Calculated properties

| compound | symmetry | case | method | lowest optical phonon at the zone centre (negative if imaginary) [cm⁻¹] |
|---|---|---|---|---|
| AgHg₂GaTe₄ | #121 | -1.2% biaxial strain in the (001) plane | r2SCAN meta-GGA | 21.31 |